Computed values

Task: estimate the transition-state theory on CCSD(T)//PBE0-D3(BJ) result for the gas-phase reaction HfMe4 + H2O → HfMe3(OH) + CH4 (remark: not checked against measurements; a structure keeps a stray imaginary mode; the reactants first form a complex; the barrier from the reactants' complex may be much higher).
Answer: log10 of the pseudo-first-order rate constant in s⁻¹ at 100 Pa of co-reactant and 200 °C 3.7, log10 of the pseudo-first-order rate constant in s⁻¹ at 100 Pa of co-reactant and 300 °C 3.6 and log10 of the pseudo-first-order rate constant in s⁻¹ at 100 Pa of co-reactant and 400 °C 3.6

Task: estimate the r²SCAN+rVV10 result for tetragonal (P42/nmc) HfO2 with Gd on 12.5% of the cation sites and compensating vacancies on 3.12% of the O sites (clamped to the polar phase's (001) plane at -2% biaxial strain, in its own lowest orientation, one quasi-random Hf28Gd4O62 cell) (remark: the tetragonal cell is distorted, and is tetragonal only on average).
Answer: volume per cation 33.10 Å3 and in-plane film stress, averaged over the two in-plane directions (tensile > 0) -6.3 GPa

Q: What does rev-vdW-DF2 give for C₂H₆_ad → 2 CH₃_ad on Ir(111) (remark: not checked against measurements)?
A: The ΔE_rxn (species adsorbed separately) is 0.03 eV.

Task: estimate the RPBE ΔSCF on r²SCAN+rVV10 geometries result for a C atom (bonded to H, N and 2 C; one of 2 alike) of intact adsorbed SiH3(NiPr2) on Ru(0001), with a quarter layer of O in hcp hollows (2×2) (coverage 0.99 per nm²) (remark: not checked against measurements; at best metastable, as a reacted form is lower; the hole is probably overscreened in this small cell).
Answer: core-level C 1s binding-energy shift (relative to C bonded to H, N and 2 C in gaseous SiH3(NiPr2), after adding the adsorbate-free surface's work function) -0.53 eV

Task: estimate the PBE0-D3(BJ)//ωB97X-D3(BJ) result for gaseous HfCl(OMe)2 (name: chlorodimethoxohafnium) (remark: not checked against measurements).
Answer: vertical IP 6.81 eV, AIE 6.51 eV, vertical electron affinity (VEA) 0.49 eV, AEA 0.54 eV and vertical detachment energy of the anion 0.60 eV

Task: estimate the BEEF-vdW on rescaled rev-vdW-DF2 geometries result for the Ru_Si defect 2.5 Å beneath the Ni/Si-terminated (111) surface of NiSi (lattice parameters b < a < c, Ru moves off the lattice site on relaxation) (remark: the same calculation in rev-vdW-DF2 missed its lab check on pure metals; a whole plane shifted sideways, so it may depend on the slab's size).
Answer: E_f(Ru_Si) with respect to solid Ru and Si 1.43 eV and E_segr from a like site at 4.9 Å depth to this site (negative if exothermic) -0.73 eV

Q: What does PBE0-D3(BJ)/SMD//B3LYP-D4 give for Si–N bond cleavage by HF together with H₃O⁺ in the silicon nitride cluster model Si(OH)₃-NH₂ in aqueous solution (3 additional explicit water molecules, 1 M preassociated etchant, associative pathway) (remark: this method missed its lab check; ωB97M-V's Si-N barriers are far below those from measured etch rates)?
A: The ΔG‡(25 °C, largest rise from reactants or any earlier minimum) is 27.7 kJ/mol and the log10 of the Eyring rate constant per bond (s⁻¹) at 25 °C and 1 M preassociated etchant is 7.9.

Q: What does r²SCAN-D4//ωB97X-D3(BJ) give for the gas-phase ion-pair formation e⁻ + W(OH)3 → W(OH)2⁺ + OH⁻ + e⁻ (remark: not checked against measurements; a ground state's spin is unsure)?
A: The thermodynamic threshold (T = 0 K) is 9.62 eV.

Task: estimate the DD-PBE0 on HSE06 geometries result for the complex formed by an O vacancy defect and an In-for-Hf substitution in m-hafnium(IV) oxide (charge -2, spin 1/2, on the O site with 3 Hf at a mean 2.08 Å, about C1 symmetry, nucleus: Hf with 7 O at 2.08 to 2.23 Å, 3.33 Å from the atom with the most spin) (remark: hardly checked against measurements for such a metal; the orbital term is left out, and may be large; the isotropic part lacks core polarization).
Answer: A_iso(¹⁷⁷Hf) -12.2 MHz and ¹⁷⁷Hf anisotropic hyperfine parameter b (A∥ = a + 2b) 3.40 MHz

Q: What does r²SCAN+rVV10 give for the etch step (*Si)SiCl3 + Cl2(g) → *SiCl + SiCl4(g) (Cl2 breaking the last Si-Si back bond; once the site has reacted with 2 Cl2) on Si0.5Ge0.5(100)-(2×1), with one Cl on each dimer atom (1.22 nm² cell) (remark: not checked against measurements; includes the strain of a crowded layer; one random arrangement of the alloy)?
A: The overall reaction energy, separated reactants to separated products is -4.55 eV.

Task: estimate the HSE06 on r²SCAN geometries result for an In atom (with a share of the trapped electrons; neighbours O at 2.24, 2.32, 2.33 and 2.45 Å; nearest metal Ga at 3.06 Å; 3.96 Å from the defect) at an O vacancy holding one H (charge -1; as H on metal; the missing O was bonded to 2 In and 1 Ga; nearest metals Ga at 2.1 Å, Ga at 2.3 Å, In at 2.6 Å, In at 2.8 Å and In at 3.5 Å) in amorphous InGaZnO4 (remark: such values missed their lab check, which had only other elements; a learned potential made the glass; it may ionize in a larger cell; metals trap two of the electrons, and in HSE06 such forms are almost never as stable as charge +1).
Answer: ¹¹⁵In nuclear quadrupole coupling constant (C_Q) -168 MHz and quadrupolar asymmetry parameter ηQ 0.29

Task: estimate the rev-vdW-DF2 result for CH3C(CH3)NH adsorbed on Mo(111).
Answer: shortest C-Mo distance (adsorbate C, surface Mo) 2.38 Å, shortest N-Mo distance (adsorbate N, surface Mo) 2.15 Å, d_C–C of the adsorbed species 1.52 Å and internal C-N bond length of the adsorbate 1.45 Å

Task: estimate the hybrid DFT (HSE06) result for V_O with added F near the a-Al₂O₃/a-SiO₂ interface (0.6 Å from interface 1 on the amorphous Al₂O₃ side) (remark: one site in one model; includes a wider rearrangement of the stack; not checked against measurements).
Answer: EB, positive when bound, relative to interstitial F 4.7 Å deep in amorphous SiO₂, EF = E_CBM of amorphous Al₂O₃ 0.73 eV

Task: estimate the HSE06 on r²SCAN geometries result for a Zn atom (bonded to 5 O at 1.92 to 2.27 Å) in amorphous 1:1:4 indium-gallium-zinc oxide (melt-quench model no. 3, without defects) (remark: such values missed their lab check; a learned potential made the glass).
Answer: ⁶⁷Zn NQCC (C_Q) -17.2 MHz

Q: What does hybrid DFT (HSE06) give for a substitutional nitrogen impurity (N_O) in amorphous In-Ga-Zn-O of composition In:Ga:Zn = 3:2:1 (O position with first-shell Ga at 1.98, 2.11 Å and In at 2.12, 2.19 Å in the undefected host, EF at the CB minimum, (1/2)N₂ and (1/2)O₂ as energy references) (remark: a learned potential made the glass; not checked against measurements, and a related check on crystals missed; a single hole may be bound too weakly; one site in one model)?
A: The energy required to form the defect in charge state 0 is 4.84 eV.

Task: estimate the DD-PBE0 on HSE06 geometries result for the complex formed by an interstitial H atom and a Ti-for-Si substitution in beta-trisilicon tetranitride in P6₃/m, hexagonal (charge 0, spin 1/2, about Cs symmetry, nucleus: Si with 4 N at 1.67 to 1.78 Å, 2.81 Å from the atom with the most spin).
Answer: N↑ − N↓ in the atom's Voronoi cell 0.009 electrons

Q: What does r²SCAN+rVV10 give for Pbcn-phase Hf₀.₅Zr₀.₅O₂ with Lu and Ta substituting 6.25% and 6.25% of the cations, respectively (fully relaxed Hf₁₄Zr₁₄Lu₂Ta₂O₆₄ supercell, one special quasi-random structure)?
A: The ECN of Lu is 5.9, the mean bond length at Lu sites is 2.186 Å, the ECN of Hf is 5.8, the mean bond length at Hf sites is 2.080 Å, the ECN of Zr is 5.8 and the mean bond length at Zr sites is 2.095 Å.

Task: estimate the DD-r²SCAN result for an interstitial Au atom in low quartz (silicon(IV) oxide) (μ_tot(q = +2) = 1 μB, μ_tot(q = +1) = 0 μB) (remark: such values missed their lab check).
Answer: photon energy of vertical emission on electron capture at charge +2, if radiative 7.14 eV, vertical defect-to-conduction-band transition energy, initial charge +1 9.55 eV, vertical PL energy, valence band hole captured by the defect at q = +1 1.03 eV and optical ionization energy (vertical) for hole detrapping from charge +2 3.44 eV

Q: What does r²SCAN+rVV10 give for one Cl2 molecule in borophosphosilicate glass with three B and two P to 14 Si (modelled as Si28B6P4O75) (at one cell's lowest site, centred 2.87 Å from the nearest atom of the undisturbed glass, closest contact Cl to O 2.40 Å) (remark: not checked against measurements; the glass is a bond-switching model)?
A: The solution energy E_sol (gas-phase reference, negative = bound) is -0.36 eV and the zero-point energy correction to the solution energy is 0.04 eV.

Task: estimate the transition-state theory on r²SCAN+rVV10 result for one Ar atom in amorphous Nb2O5 (at one cell's bottleneck, in a ring of 6 Nb and 6 O atoms, centred 1.82 Å from the nearest atom of the undisturbed glass, closest contact Ar to O 2.63 Å) (remark: not checked against measurements; a learned potential made the glass; bonds of the glass change; the top is approximate, as no saddle converged; uncertain by an order of magnitude or more; a real film may be far more permeable).
Answer: log₁₀ gas permeability in mol·m/(m²·s·Pa), that cell, dilute limit, 25 °C -45.2, log₁₀ gas permeability in mol·m/(m²·s·Pa), that cell, dilute limit, 200 °C -33.8 and log₁₀ gas permeability in mol·m/(m²·s·Pa), that cell, dilute limit, 400 °C -28.0

Task: estimate the LAK on r²SCAN geometries result for bulk SiGe (F-43m) in which 3.7% of the germanium sites are occupied by gallium (impurity density 8.7×10²⁰ cm⁻³) (long-range-ordered alloy, regularly spaced neutral dopants, constrained to the pristine r2SCAN cell, no SO coupling) (remark: not checked against measurements).
Answer: conduction band energy at the L point with respect to the CBM in the pristine host 0.451 eV and doping-induced shift of the L valley relative to the conduction band edge 0.005 eV

Task: estimate the r²SCAN+rVV10 result for (dimethylamino)trimethylsilane adsorbed on GaN(0001) slab in which three of every four top gallium atoms carry OH and the fourth carries H₂O (in-plane cell area 1.05 nm²) (remark: not checked against measurements; the polar slab has an unscreened field; the slab has a lower form).
Answer: molecular ΔE_ads (negative for binding) -0.67 eV

Q: What does PBE0-D3(BJ)//ωB97X-D3(BJ) give for the gas-phase dissociative ionization e⁻ + RuCp(allyl)(CO) → RuCp(CO) + allyl⁺ + 2 e⁻ (remark: not checked against measurements)?
A: The thermodynamic threshold (T = 0 K) is 11.72 eV.

Q: What does rev-vdW-DF2 with spin-orbit coupling give for a bilayer of α-In2Se3-type Ga2S3 (fourfold side up) on α-In2Se3-type Ga2S3 (fourfold side down) in AbBcA CaBbC stacking (sites lettered from the bottom, anions in capitals) (remark: not checked against measurements)?
A: The VB maximum at 0.31 of the Γ-to-M segment (upper vacuum level set to zero) is -5.519 eV, the layer-projected weight of the valence band maximum (VBM) on layer 1 from the bottom is 50 %, the layer-projected weight of the valence band maximum (VBM) on layer 2 from the bottom is 50 %, the Γ-point CB edge position vs. top vacuum level is -3.985 eV, the contribution of layer 1 from the bottom to the conduction band minimum is 50 % and the contribution of layer 2 from the bottom to the conduction band minimum is 50 %.